DFT results

PBE+SOC gives a (100) surface slab of MgSn (≈11-Å-thick layer with the outermost Mg substituted by Ag, indices in the ordered crystal's lattice basis) (remark: doubtful) a mean density of states in a window of roughly ±0.2 eV centred on EF of 0.365 states/eV per atom.

GGA-PBE gives TaTiSi₂ in Cmmm a mean density of states in a window of roughly ±0.2 eV centred on EF of 0.543 states/eV per atom.

GGA-PBEsol predicts that a (110)-oriented surface of Fe₂CoNi in Pmmm (slab thickness = 6.1 Å) has a mean density of states in a window of roughly ±0.2 eV centred on EF of 1.127 states/eV per atom, an electron spin polarization in an energy window around EF of -63.65 % and a largest local spin magnetic moment μ_spin of 2.703 μB.

GGA-PBE gives a (110)-oriented surface of FeCoPtNi in P4mm (slab thickness = 5.5 Å) a mean density of states in a window of roughly ±0.2 eV centred on EF of 1.082 states/eV per atom, an electron spin polarization in an energy window around EF of -65.21 % and a largest local spin magnetic moment μ_spin of 3.114 μB.

GGA-PBE predicts that a (101̄0)-oriented surface of dhcp K (slab thickness = 16.3 Å) has a mean density of states in a window of roughly ±0.2 eV centred on EF of 0.814 states/eV per atom.

GGA-PBEsol predicts that a (001)-oriented surface of tetragonal MoSi₂ (slab thickness = 7.8 Å) has a mean density of states in a window of roughly ±0.2 eV centred on EF of 0.484 states/eV per atom.

GGA-PBE predicts that a (112̄0)-oriented surface of CoSi₂ in P3̄m1 (slab thickness = 5.6 Å) has a mean density of states in a window of roughly ±0.2 eV centred on EF of 0.844 states/eV per atom.

GGA-PBEsol predicts that the (11-20) surface of PdNiAgIn2 in P3m1 (6.5 Å film) (remark: doubtful) has a mean density of states in a window of roughly ±0.2 eV centred on EF of 0.557 states/eV per atom.

revPBE predicts that a (100)-oriented surface of orthorhombic NiGe in Pnma (slab thickness = 10.8 Å) has a mean density of states in a window of roughly ±0.2 eV centred on EF of 0.459 states/eV per atom.

r²SCAN gives CrTaN₂ in Cm (remark: not the ground state) a mean density of states in a window of roughly ±0.2 eV centred on EF of 0.500 states/eV per atom, an average electron speed at the Fermi level of 3.993 10⁵ m/s, an electron spin polarization in an energy window around EF of 12.45 % and a largest local spin magnetic moment μ_spin of 2.423 μB.

GGA-PBEsol predicts that the (11-20) surface of GaBNSb in R3m (5.2 Å film) has a mean density of states in a window of roughly ±0.2 eV centred on EF of 0.237 states/eV per atom.

GGA-PBEsol predicts that a (112̄0)-oriented surface of HfWN₂ in P6̄m2 (slab thickness = 5.9 Å) has a mean density of states in a window of roughly ±0.2 eV centred on EF of 0.480 states/eV per atom.